## Ba2SrIn2AsP3 [Cm]
PBEsol results
ΔH_mix relative to Ba2SrIn2As4 (C2/m) and Ba2SrIn2P4 (C2/m): 4.682 meV per atom